First-principles data

When monoclinic PdSc3Ge3 [C2/m] is calculated with r2SCAN, the Ge 4p PDOS per atom integrated over occupied states is 3.2 and the band center ε_4p − E_F of occupied Ge states is -3.09 eV.
We ran r2SCAN+rVV10 on monoclinic U2AcCs3Se6 [C2/m] and found that its Cs 5p PDOS per atom integrated over occupied states is 6.0, its barycentre of the filled part of the Cs 5p band referenced to the valence band edge E_v is -10.02 eV, its Ac 6d PDOS per atom integrated over occupied states is 1.8, its Ac 5f PDOS per atom integrated over occupied states is 0.4, its barycentre of the filled part of the Ac 5f band referenced to the valence band edge E_v is -3.05 eV and its U 6d PDOS per atom integrated over occupied states is 1.9.
We ran r2SCAN+rVV10 on monoclinic Cr2MnTe6 [C2/m] and found that its magnetisation μ_0M is 0.41 T and its Fermi-level spin polarization is 24 %.
When orthorhombic K3CsTe2 [Pmc21] is calculated with r2SCAN+rVV10, the Cs 5p PDOS per atom integrated over occupied states is 6.0, the barycentre of the filled part of the Cs 5p band referenced to the valence band edge E_v is -8.37 eV, the K 3p PDOS per atom integrated over occupied states is 6.0, the barycentre of the filled part of the K 3p band referenced to the valence band edge E_v is -13.71 eV, the Te 5s PDOS per atom integrated over occupied states is 1.8 and the barycentre of the filled part of the Te 5s band referenced to the valence band edge E_v is -8.90 eV.
We ran r2SCAN on tetragonal Rh3Fe2Mn [P4/mmm] and found that its logarithmic derivative of the magnetic moment with respect to volume is 0.24 and its K is 198 GPa.
We ran r2SCAN on rhombohedral Zr4HfSc2 [R3m] and found that its average Bader volume per Sc atom is 15.6 Å³, its average Bader volume per Hf atom is 24.1 Å³ and its average Bader volume per Zr atom is 27.3 Å³.
When monoclinic Pt2PdLa2Ca2 [C2/m] is calculated with r2SCAN, the DOS(E_F) (with SOC) is 0.48 per eV per atom.
We ran r2SCAN on L12 ScIr3 [Pm-3m] and found that its absorption cross section per particle volume (C_abs/V) for a small sphere immersed in water, 400 to 700 nm is 14 μm²/μm³ and its absorption cross section per particle volume (C_abs/V) for a small sphere immersed in water, 700 to 1350 nm is 2.8 μm²/μm³.
When trigonal V2AlBaO8 [P-3m1] is calculated with r2SCAN, the atomic volume is 15.0 Å3/atom.
We ran r2SCAN on trigonal YbLi3Sb2 [P-3m1] and found that its orbital-resolved DOS at E_F for Yb 5d (eV⁻¹ per Yb atom) is 0.17, its orbital-resolved DOS at E_F for Yb 4f (eV⁻¹ per Yb atom) is 2.97, its orbital-resolved DOS at E_F for Sb 5s (eV⁻¹ per Sb atom) is 0.006 and its orbital-resolved DOS at E_F for Sb 5p (eV⁻¹ per Sb atom) is 0.57.
When monoclinic CeKBr4 [C2/m] is calculated with r2SCAN+rVV10, the effective mass of electrons in the layer plane is 15 m_0, the m*_DOS (electrons) is 15 m_0, the conduction-band effective DOS at room temperature is 1.4e+21 cm⁻³, the spacing of the two lowest conduction bands in the spin channel of the CBM is 0.05 eV, the opposite-spin CB edge relative to the overall CB minimum is 0.83 eV and the hole density-of-states effective mass is 24 m_0.
We ran r2SCAN on Mg2PdZnGa [P21/m] and found that its formation energy per atom is -0.38 eV/atom.